Relaxed structures from a DFT study of a regular Hf-O bond near the interface of orthorhombic HfO2(100) on amorphous SiO2

They can include metastable forms and reference structures, such as a clean host or a free molecule. Learned potentials proposed many of the starting structures, and made any amorphous part.

A reaction's end (FHHf50O174Si37), relaxed in r2SCAN:
263
Lattice="11.2608 0 0 0.0512 11.2991 0 0 0 25.829" pbc="T T T"
O 9.629 7.992 0.007
O 11.15 10.237 0.025
O 6.693 1.086 0.121
O 2.859 6.027 0.18
O 4.92 7.648 0.219
O 9.259 1.911 0.29
O 0.32 6.771 0.335
O 7.221 8.851 0.269
O 4.847 4.152 0.413
O 2.435 10.928 0.389
Hf 2.395 1.85 0.941
Hf 9.061 4.123 0.941
Hf 1.075 4.96 0.942
Hf 3.534 9.306 1.091
Hf 11.24 8.592 1.183
Hf 6.795 10.702 1.242
Hf 5.867 2.797 1.34
Hf 4.608 5.88 1.291
Hf 10.414 0.622 1.427
Hf 8.186 7.391 1.403
O 8.745 10.706 1.737
O 4.216 1.599 1.775
O 10.853 3.688 1.829
O 6.546 6.191 1.87
O 1.838 8.428 1.891
O 0.94 1.096 2.444
O 7.662 3.326 2.406
O 2.007 3.404 2.42
O 5.314 10.056 2.391
O 8.852 5.592 2.565
O 4.14 7.886 2.643
O 9.886 7.908 2.552
O 6.459 1.021 2.702
O 3.215 5.573 2.669
O 10.985 10.199 2.667
O 0.714 6.103 2.947
O 5.283 3.989 3.028
O 7.474 8.623 3
O 3.011 10.672 3.017
O 9.755 1.621 3.109
Hf 4.592 0.518 3.593
Hf 0.254 2.845 3.6
Hf 7.024 5.101 3.634
Hf 2.404 7.3 3.609
Hf 9.229 9.664 3.705
Hf 7.908 1.814 4.002
Hf 3.409 4.059 4.009
Hf 10.257 6.283 4.006
Hf 5.623 8.559 3.955
Hf 1.254 10.839 3.968
O 3.459 1.957 4.442
O 10.281 4.217 4.506
O 5.784 6.493 4.472
O 1.231 8.747 4.497
O 8.045 11.056 4.508
O 0.49 1.289 5.009
O 7.255 3.56 5.045
O 9.513 8.081 5.044
O 5.026 10.316 5.005
O 2.718 5.808 5.114
O 1.652 3.54 5.2
O 8.419 5.81 5.192
O 3.908 8.05 5.238
O 10.661 10.341 5.244
O 6.124 1.298 5.274
O 4.632 4.245 5.717
O 0.147 6.508 5.728
O 6.897 8.786 5.684
O 2.432 11.04 5.715
O 9.101 2.016 5.751
Hf 2.276 1.796 6.254
Hf 9.058 4.074 6.271
Hf 4.537 6.322 6.263
Hf 0.055 8.604 6.254
Hf 6.804 10.858 6.255
Hf 10.304 0.628 6.591
Hf 5.823 2.866 6.637
Hf 1.34 5.113 6.643
Hf 8.073 7.402 6.578
Hf 3.614 9.637 6.596
O 10.882 3.94 7.149
O 6.384 6.196 7.101
O 1.891 8.507 7.124
O 8.626 10.766 7.128
O 4.094 1.724 7.157
O 0.816 1.13 7.58
O 9.851 7.932 7.628
O 5.374 10.193 7.623
O 7.602 3.418 7.703
O 3.13 5.632 7.679
O 8.742 5.659 7.808
O 4.24 7.93 7.836
O 10.979 10.178 7.814
O 6.476 1.151 7.899
O 1.972 3.368 7.891
O 0.749 6.23 8.342
O 7.486 8.508 8.332
O 9.721 1.71 8.409
O 5.233 3.925 8.41
O 3.039 10.763 8.364
Hf 4.704 0.632 8.912
Hf 0.181 2.854 8.917
Hf 6.916 5.188 8.88
Hf 2.472 7.402 8.864
Hf 9.164 9.72 8.864
Hf 1.194 10.796 9.145
Hf 10.153 6.419 9.16
Hf 7.88 1.89 9.302
Hf 3.397 4.022 9.309
Hf 5.661 8.648 9.258
O 1.171 8.738 9.645
O 5.653 6.546 9.664
O 10.273 4.322 9.795
O 8.071 11.166 9.831
O 3.486 1.941 9.923
O 0.63 1.23 10.104
O 2.706 5.809 10.229
O 9.541 8.158 10.222
O 5.102 10.41 10.207
O 7.263 3.698 10.411
O 8.377 5.947 10.362
O 10.612 10.401 10.38
O 3.844 8.15 10.513
O 6.098 1.457 10.56
O 1.582 3.535 10.575
O 4.6 4.25 11.028
O 11.238 6.541 11
O 6.887 8.837 10.962
O 9.09 2.15 11.083
O 2.248 10.81 11.118
Hf 9.042 4.236 11.43
Hf 4.44 6.361 11.41
Hf 0.1 8.653 11.422
Hf 2.185 1.562 11.484
Hf 6.678 10.884 11.576
Hf 9.951 0.423 11.796
Hf 1.223 5.254 11.817
Hf 8.196 7.518 11.828
Hf 5.893 3.029 12.044
O 6.352 6.229 12.143
O 1.793 8.203 12.275
Hf 3.332 9.454 12.267
O 8.432 10.783 12.424
O 10.828 3.936 12.491
O 0.359 1.456 12.652
O 2.997 5.788 12.79
O 3.542 1.045 12.892
O 8.751 5.725 12.931
O 9.877 8.119 12.876
O 5.168 10.334 13.031
O 10.981 10.268 12.965
O 6.156 1.231 13.064
O 4.624 7.665 13.145
O 1.959 3.284 13.185
O 7.55 3.646 13.278
Si 0.345 2.869 13.418
O 4.607 3.427 13.569
Si 6.088 7.099 13.558
O 7.282 8.138 13.555
Si 4.835 0.504 13.722
F 9.107 1.692 13.734
H 8.383 2.342 13.662
O 0.799 5.812 13.755
Si 10.321 9.209 14.018
Si 7.852 5.072 14.136
O 2.718 9.838 14.141
Si 3.207 3.498 14.332
Si 2.282 6.094 14.288
O 6.487 5.875 14.6
O 0.329 8.659 14.836
O 11.242 2.784 14.94
O 2.916 4.865 15.135
O 9.187 9.568 15.114
O 2.569 7.408 15.156
Si 1.907 8.891 15.153
O 4.809 0.677 15.349
O 2.889 2.328 15.414
O 8.769 4.958 15.455
O 0.442 0.31 15.971
Si 11.133 1.796 16.209
Si 4.129 1.822 16.316
O 9.538 7.336 16.442
O 5.064 3.157 16.493
O 9.559 1.632 16.557
Si 9.221 8.925 16.616
Si 9.442 5.749 16.715
O 1.846 9.5 16.674
O 10.83 4.992 17.073
Si 0.622 10.455 17.128
O 7.505 3.095 17.247
O 0.622 2.603 17.395
O 7.795 9.13 17.41
O 10.461 9.671 17.372
Si 6.045 3.588 17.704
O 3.701 1.387 17.826
Si 8.7 2.185 17.804
Si 11.084 3.791 18.149
O 6.095 5.159 18.124
O 8.63 5.559 18.083
O 0.966 11.258 18.493
O 8.043 0.947 18.597
O 9.709 3.093 18.701
Si 7.079 8.904 18.875
O 5.581 2.744 19.002
Si 7.339 5.804 18.984
O 5.462 9.048 19.155
Si 4.265 1.854 19.296
O 7.317 7.374 19.287
O 0.689 4.307 19.379
O 1.281 6.895 19.689
Si 8.43 0.106 19.918
O 7.792 9.95 19.884
Si 0.345 10.931 19.947
O 10.061 11.285 19.997
O 4.717 0.546 20.105
O 0.515 9.349 20.104
O 3.305 2.678 20.335
O 7.483 5.062 20.405
Si 1.177 5.435 20.386
O 3.074 8.748 20.384
Si 1.549 8.23 20.572
Si 4.684 8.787 20.577
O 2.649 5.113 20.936
O 1.001 0.47 21.114
O 7.977 0.94 21.201
O 5.098 4.357 21.162
O 5.17 7.429 21.321
Si 3.588 3.905 21.397
Si 4.697 0.188 21.689
Si 6.59 4.629 21.676
O 0.185 5.519 21.666
O 5.078 9.917 21.676
O 1.108 7.926 22.107
O 3.273 0.449 22.345
O 7.232 3.282 22.268
Si 7.246 1.684 22.396
Si 1.702 0.68 22.536
O 5.755 1.08 22.52
O 6.485 5.779 22.816
Si 0.455 6.617 22.83
Si 5.443 7.022 22.869
O 3.413 3.66 22.998
O 1.407 2.158 23.129
O 4.065 6.688 23.632
O 1.241 10.899 23.643
O 8.1 1.401 23.75
O 10.348 6.783 23.666
O 6.151 8.223 23.723
O 1.599 6.188 23.872
Si 2.534 2.859 24.106
Si 2.808 6.956 24.653
O 3.322 1.742 24.946
O 2.629 8.486 25.145
Si 7.897 1.927 25.239
Si 5.849 8.683 25.224
Si 1.139 11.078 25.229
Si 10.13 6.443 25.25
O 1.882 3.588 25.463
O 10.623 4.789 25.492
O 7.405 3.428 25.595
O 5.177 10.109 25.606
O 0.579 1.248 25.747
O 8.584 5.897 25.795

A reaction's end (FHHf50O174Si37), relaxed in r2SCAN:
263
Lattice="11.2608 0 0 0.0512 11.2991 0 0 0 25.829" pbc="T T T"
O 9.623 7.978 0.003
O 11.15 10.224 0.012
O 6.693 1.076 0.114
O 2.848 6.022 0.165
O 4.906 7.648 0.213
O 9.258 1.903 0.289
O 0.315 6.758 0.324
O 7.212 8.838 0.272
O 4.839 4.142 0.419
O 2.433 10.924 0.388
Hf 2.392 1.839 0.939
Hf 9.059 4.11 0.94
Hf 1.069 4.952 0.945
Hf 3.529 9.306 1.104
Hf 11.244 8.579 1.171
Hf 6.795 10.695 1.239
Hf 5.863 2.786 1.339
Hf 4.6 5.879 1.278
Hf 10.415 0.606 1.419
Hf 8.183 7.377 1.402
O 8.746 10.688 1.729
O 4.214 1.584 1.771
O 10.852 3.678 1.827
O 6.536 6.178 1.872
O 1.838 8.41 1.894
O 0.942 1.08 2.434
O 7.661 3.313 2.407
O 2.006 3.389 2.424
O 5.322 10.037 2.394
O 9.892 7.891 2.543
O 8.846 5.579 2.564
O 4.142 7.867 2.644
O 6.457 1.006 2.694
O 3.22 5.552 2.663
O 10.99 10.183 2.652
O 0.717 6.084 2.941
O 5.287 3.959 3.039
O 7.479 8.596 3.004
O 3.018 10.651 3.001
O 9.756 1.606 3.095
Hf 4.597 0.505 3.59
Hf 0.254 2.829 3.595
Hf 7.022 5.083 3.634
Hf 2.408 7.278 3.609
Hf 9.235 9.643 3.695
Hf 7.907 1.802 3.994
Hf 3.412 4.04 4.01
Hf 10.258 6.266 4.003
Hf 5.628 8.538 3.955
Hf 1.26 10.818 3.957
O 3.461 1.941 4.438
O 10.283 4.203 4.502
O 5.789 6.47 4.484
O 1.244 8.729 4.493
O 8.047 11.038 4.496
O 0.496 1.265 4.992
O 9.514 8.058 5.039
O 5.033 10.299 5
O 7.25 3.547 5.056
O 2.726 5.788 5.117
O 1.654 3.52 5.203
O 8.423 5.788 5.196
O 3.915 8.03 5.237
O 10.669 10.306 5.216
O 6.122 1.286 5.267
O 9.106 2.007 5.711
O 4.63 4.223 5.729
O 0.158 6.49 5.717
O 6.892 8.76 5.685
O 2.449 11.025 5.7
Hf 0.061 8.582 6.245
Hf 6.809 10.841 6.244
Hf 2.278 1.778 6.254
Hf 9.06 4.053 6.268
Hf 4.547 6.304 6.267
Hf 10.309 0.605 6.552
Hf 5.828 2.854 6.643
Hf 1.342 5.093 6.649
Hf 8.074 7.379 6.582
Hf 3.63 9.623 6.587
O 10.88 3.936 7.141
O 6.389 6.158 7.129
O 1.905 8.509 7.117
O 8.629 10.73 7.108
O 4.095 1.726 7.166
O 0.821 1.095 7.553
O 9.853 7.916 7.618
O 5.386 10.176 7.626
O 7.615 3.402 7.734
O 3.141 5.605 7.685
O 8.741 5.647 7.822
O 4.262 7.911 7.831
O 10.985 10.154 7.788
O 6.485 1.123 7.877
O 1.944 3.346 7.91
O 9.713 1.682 8.268
O 0.764 6.244 8.323
O 7.494 8.492 8.326
O 5.257 3.899 8.445
O 3.062 10.756 8.355
Hf 2.482 7.405 8.849
Hf 9.174 9.7 8.845
Hf 4.72 0.621 8.912
Hf 0.115 2.813 8.913
Hf 6.929 5.167 8.91
Hf 1.211 10.777 9.116
Hf 10.169 6.415 9.16
Hf 7.892 1.866 9.283
Hf 3.379 4.013 9.303
Hf 5.678 8.653 9.264
O 1.176 8.73 9.635
O 5.702 6.557 9.695
O 10.342 4.376 9.768
O 8.11 11.162 9.839
O 3.531 1.938 9.95
O 0.683 1.216 10.068
O 2.726 5.825 10.225
O 9.537 8.143 10.223
O 5.12 10.41 10.22
O 10.623 10.393 10.349
O 8.409 5.891 10.389
O 3.853 8.167 10.486
O 6.124 1.443 10.554
O 1.635 3.537 10.595
O 7.304 3.64 10.556
O 9.408 2.17 10.697
O 4.601 4.283 11.019
O 11.268 6.56 10.991
O 6.954 8.864 10.955
O 2.243 10.812 11.094
Hf 9.158 4.14 11.426
Hf 4.438 6.401 11.406
Hf 0.106 8.652 11.411
Hf 2.189 1.57 11.471
Hf 6.693 10.902 11.602
Hf 9.99 0.475 11.712
Hf 1.282 5.298 11.813
Hf 8.199 7.462 11.812
Hf 5.814 3.048 12.051
O 6.319 6.28 12.202
O 1.809 8.222 12.261
Hf 3.332 9.496 12.276
O 10.954 4.037 12.42
O 8.424 11.096 12.491
O 0.328 1.485 12.623
O 3.052 5.814 12.826
O 3.494 0.992 12.905
O 9.867 8.072 12.877
O 10.926 10.247 12.919
F 9.038 2.582 13.031
O 8.622 5.575 12.975
O 6.1 1.279 13.063
O 4.602 7.786 13.104
O 5.19 10.359 13.055
O 1.924 3.282 13.224
Si 0.303 2.903 13.385
O 4.494 3.409 13.541
O 7.297 8.239 13.491
Si 6.06 7.252 13.554
Si 4.811 0.523 13.738
O 0.826 5.879 13.743
H 7.806 3.04 13.816
O 7.084 3.729 13.8
Si 10.304 9.193 14.001
O 2.701 9.869 14.145
Si 7.718 5.208 14.29
Si 2.299 6.128 14.306
Si 3.142 3.507 14.368
O 6.417 6.127 14.702
O 0.324 8.676 14.823
O 11.126 2.798 14.886
O 9.172 9.556 15.1
O 2.881 4.882 15.167
O 2.585 7.446 15.173
Si 1.896 8.919 15.156
O 4.795 0.709 15.364
O 2.857 2.342 15.462
O 8.675 5.101 15.57
O 0.434 0.347 15.936
Si 11.094 1.822 16.166
Si 4.119 1.848 16.338
O 9.524 1.633 16.523
O 5.046 3.19 16.516
O 9.562 7.401 16.548
Si 9.204 8.982 16.631
O 1.817 9.537 16.673
Si 9.441 5.819 16.809
O 10.825 5.024 17.079
Si 0.605 10.513 17.114
O 7.498 3.108 17.25
O 0.601 2.635 17.332
O 7.771 9.181 17.415
O 10.429 9.767 17.364
Si 6.046 3.611 17.719
O 3.709 1.399 17.848
Si 8.69 2.186 17.788
Si 11.078 3.802 18.131
O 6.128 5.181 18.141
O 8.683 5.587 18.2
O 0.887 0.023 18.479
O 8.047 0.945 18.584
O 9.714 3.083 18.678
Si 7.057 8.935 18.881
O 5.585 2.77 19.019
Si 7.346 5.831 19.034
O 5.439 9.063 19.155
Si 4.275 1.869 19.314
O 7.306 7.407 19.293
O 0.689 4.291 19.369
O 1.26 6.886 19.672
Si 8.422 0.123 19.921
O 7.762 9.977 19.9
Si 0.338 10.945 19.932
O 0.529 9.36 20.037
O 10.05 11.277 20.022
O 4.74 0.563 20.119
O 3.304 2.683 20.349
Si 1.162 5.429 20.376
O 3.061 8.724 20.389
O 7.468 5.099 20.46
Si 1.525 8.227 20.548
Si 4.668 8.783 20.579
O 2.633 5.118 20.933
O 1.003 0.46 21.109
O 7.969 0.989 21.183
O 5.083 4.373 21.178
O 5.174 7.43 21.319
Si 3.574 3.915 21.407
Si 4.699 0.188 21.698
Si 6.567 4.641 21.714
O 0.168 5.514 21.654
O 5.053 9.913 21.68
O 1.046 7.94 22.075
O 3.273 0.465 22.342
O 7.203 3.291 22.302
Si 7.242 1.692 22.405
Si 1.7 0.679 22.532
O 5.764 1.06 22.541
Si 0.427 6.622 22.813
O 6.455 5.784 22.858
Si 5.426 7.038 22.875
O 3.395 3.672 23.006
O 1.397 2.155 23.125
O 4.039 6.718 23.622
O 1.247 10.892 23.636
O 8.11 1.399 23.746
O 10.324 6.768 23.658
O 6.138 8.241 23.721
O 1.581 6.212 23.85
Si 2.521 2.855 24.107
Si 2.784 6.968 24.649
O 3.315 1.738 24.94
Si 7.898 1.918 25.238
Si 10.12 6.429 25.245
O 2.603 8.492 25.156
Si 5.84 8.685 25.227
Si 1.14 11.067 25.222
O 1.872 3.58 25.466
O 10.617 4.777 25.489
O 7.401 3.417 25.597
O 5.171 10.11 25.614
O 0.577 1.236 25.739
O 8.576 5.883 25.794

A reaction's end (FHHf50O174Si37), relaxed in r2SCAN:
263
Lattice="11.2608 0 0 0.0512 11.2991 0 0 0 25.829" pbc="T T T"
O 9.629 7.984 0.005
O 11.148 10.232 0.027
O 6.69 1.082 0.129
O 2.858 6.021 0.174
O 4.919 7.644 0.217
O 9.257 1.908 0.296
O 0.322 6.767 0.331
O 7.221 8.847 0.269
O 4.842 4.145 0.418
O 2.433 10.923 0.387
Hf 2.393 1.845 0.942
Hf 9.06 4.118 0.944
Hf 1.075 4.956 0.947
Hf 3.531 9.3 1.089
Hf 11.238 8.585 1.183
Hf 6.793 10.696 1.246
Hf 5.864 2.792 1.345
Hf 4.605 5.876 1.29
Hf 10.412 0.616 1.43
Hf 8.184 7.384 1.402
O 8.744 10.702 1.739
O 4.213 1.592 1.778
O 10.852 3.683 1.833
O 6.544 6.183 1.869
O 1.837 8.421 1.89
O 0.938 1.09 2.447
O 7.66 3.319 2.41
O 2.006 3.396 2.425
O 5.31 10.05 2.392
O 8.85 5.586 2.567
O 4.139 7.878 2.641
O 9.884 7.901 2.551
O 6.455 1.015 2.709
O 3.211 5.565 2.667
O 10.984 10.193 2.668
O 0.712 6.098 2.947
O 5.281 3.982 3.033
O 7.472 8.618 2.998
O 3.008 10.665 3.02
O 9.755 1.615 3.113
Hf 4.587 0.511 3.595
Hf 0.253 2.839 3.604
Hf 7.022 5.093 3.635
Hf 2.404 7.295 3.609
Hf 9.228 9.657 3.705
Hf 7.906 1.807 4.005
Hf 3.407 4.053 4.011
Hf 10.256 6.276 4.008
Hf 5.622 8.553 3.954
Hf 1.25 10.833 3.971
O 3.457 1.952 4.446
O 10.282 4.211 4.511
O 5.782 6.486 4.471
O 1.229 8.741 4.497
O 8.043 11.048 4.508
O 0.489 1.284 5.016
O 7.253 3.552 5.047
O 9.513 8.074 5.044
O 5.025 10.309 5.005
O 2.716 5.801 5.114
O 1.651 3.534 5.207
O 8.419 5.801 5.193
O 3.906 8.043 5.235
O 10.66 10.336 5.247
O 6.127 1.289 5.284
O 4.63 4.238 5.72
O 0.146 6.501 5.729
O 6.897 8.779 5.681
O 2.429 11.036 5.718
O 9.101 2.009 5.756
Hf 2.274 1.791 6.261
Hf 9.055 4.066 6.275
Hf 4.537 6.315 6.261
Hf 0.054 8.597 6.256
Hf 6.806 10.848 6.257
Hf 10.306 0.624 6.596
Hf 5.821 2.858 6.641
Hf 1.338 5.108 6.647
Hf 8.073 7.393 6.578
Hf 3.612 9.631 6.593
O 6.384 6.189 7.1
O 1.89 8.497 7.122
O 8.631 10.76 7.125
O 4.092 1.715 7.158
O 10.877 3.937 7.159
O 0.816 1.127 7.593
O 9.852 7.921 7.63
O 5.372 10.185 7.619
O 7.6 3.409 7.701
O 3.128 5.627 7.68
O 8.738 5.651 7.814
O 4.238 7.922 7.829
O 10.987 10.173 7.816
O 6.469 1.149 7.916
O 1.965 3.369 7.902
O 0.747 6.225 8.349
O 7.489 8.502 8.321
O 9.72 1.707 8.423
O 5.229 3.92 8.411
O 3.038 10.756 8.364
Hf 4.7 0.623 8.919
Hf 0.171 2.86 8.934
Hf 6.918 5.174 8.886
Hf 2.472 7.399 8.864
Hf 9.168 9.707 8.857
Hf 10.149 6.396 9.171
Hf 5.661 8.635 9.242
Hf 1.197 10.806 9.151
Hf 7.879 1.883 9.315
Hf 3.398 4.026 9.307
O 5.647 6.532 9.657
O 1.192 8.751 9.652
O 10.258 4.31 9.818
O 8.067 11.155 9.809
O 3.482 1.946 9.906
O 0.625 1.234 10.126
O 2.707 5.809 10.235
O 9.547 8.148 10.22
O 5.102 10.39 10.198
O 7.254 3.676 10.396
O 8.369 5.937 10.38
O 10.623 10.391 10.373
O 3.846 8.142 10.502
O 6.092 1.427 10.601
O 1.591 3.536 10.592
O 6.9 8.834 10.931
O 4.602 4.254 11.04
O 11.252 6.546 10.999
O 9.081 2.135 11.115
O 2.286 10.842 11.139
Hf 4.446 6.363 11.41
Hf 0.109 8.649 11.421
Hf 2.212 1.584 11.49
Hf 9 4.229 11.476
Hf 6.703 10.849 11.549
Hf 9.992 0.423 11.785
Hf 1.228 5.261 11.826
Hf 8.212 7.532 11.831
Hf 5.87 3.018 12.072
O 6.358 6.31 12.138
O 1.803 8.212 12.277
Hf 3.354 9.445 12.263
O 8.465 10.745 12.377
O 10.826 3.948 12.493
O 0.376 1.47 12.661
O 3.704 1.182 12.822
O 3.01 5.8 12.803
O 9.893 8.134 12.881
O 8.768 5.771 12.953
O 11.007 10.277 12.963
O 5.179 10.378 13.014
O 4.613 7.724 13.128
O 6.315 1.228 13.164
O 1.962 3.301 13.209
O 7.451 3.78 13.182
Si 0.347 2.886 13.421
Si 6.085 7.182 13.547
O 7.279 8.222 13.532
O 4.63 3.484 13.619
Si 4.914 0.545 13.723
H 8.06 1.323 13.728
F 9.002 1.479 13.79
O 0.803 5.835 13.758
Si 10.338 9.226 14.018
Si 7.805 5.121 14.116
O 2.728 9.873 14.127
Si 2.286 6.116 14.295
Si 3.215 3.526 14.354
O 6.47 5.97 14.6
O 0.345 8.679 14.841
O 11.162 2.764 14.918
O 2.588 7.439 15.146
Si 1.923 8.922 15.144
O 9.201 9.587 15.114
O 2.898 4.886 15.159
O 4.819 0.695 15.349
O 2.889 2.336 15.414
O 8.702 4.963 15.45
O 0.422 0.309 15.963
Si 11.099 1.789 16.201
Si 4.126 1.831 16.32
O 9.52 7.335 16.418
O 5.053 3.169 16.505
O 9.535 1.607 16.579
Si 9.225 8.925 16.611
Si 9.408 5.748 16.693
O 1.865 9.529 16.666
O 10.799 4.987 17.037
Si 0.623 10.459 17.124
O 7.494 3.096 17.262
O 0.603 2.61 17.366
O 7.802 9.137 17.41
O 10.473 9.656 17.372
Si 6.036 3.595 17.716
O 3.697 1.387 17.827
Si 8.687 2.186 17.821
Si 11.07 3.801 18.125
O 6.086 5.166 18.134
O 8.622 5.567 18.079
O 0.958 11.271 18.486
O 8.026 0.956 18.623
O 9.706 3.099 18.7
Si 7.082 8.907 18.875
O 5.571 2.747 19.01
Si 7.335 5.808 18.986
O 5.465 9.05 19.153
Si 4.257 1.852 19.3
O 0.686 4.327 19.344
O 7.319 7.377 19.291
O 1.289 6.903 19.682
Si 8.429 0.103 19.93
O 7.794 9.946 19.89
Si 0.346 10.936 19.943
O 10.06 11.285 19.996
O 4.709 0.542 20.106
O 0.524 9.355 20.094
O 3.298 2.672 20.342
O 7.48 5.061 20.406
Si 1.175 5.439 20.369
O 3.079 8.752 20.391
Si 1.552 8.235 20.57
Si 4.689 8.788 20.578
O 2.643 5.107 20.925
O 1.002 0.472 21.112
O 7.982 0.926 21.222
O 5.093 4.356 21.167
O 5.173 7.429 21.319
Si 3.582 3.904 21.398
Si 4.694 0.185 21.69
Si 6.587 4.626 21.676
O 0.182 5.522 21.651
O 5.087 9.917 21.677
O 1.099 7.928 22.101
O 3.27 0.437 22.349
O 7.232 3.28 22.266
Si 7.243 1.683 22.403
Si 1.699 0.676 22.537
O 5.748 1.086 22.519
O 6.485 5.776 22.816
Si 0.452 6.614 22.821
Si 5.444 7.02 22.868
O 3.405 3.663 23
O 1.406 2.154 23.13
O 4.065 6.686 23.628
O 1.233 10.896 23.643
O 10.347 6.772 23.663
O 6.152 8.221 23.722
O 8.092 1.4 23.758
O 1.599 6.186 23.861
Si 2.531 2.857 24.108
Si 2.806 6.952 24.648
O 3.321 1.74 24.947
O 2.628 8.481 25.143
Si 7.893 1.924 25.248
Si 10.13 6.435 25.249
Si 5.849 8.68 25.224
Si 1.135 11.074 25.23
O 1.879 3.583 25.467
O 10.623 4.782 25.496
O 7.4 3.424 25.602
O 5.177 10.105 25.607
O 0.577 1.243 25.75
O 8.584 5.89 25.794
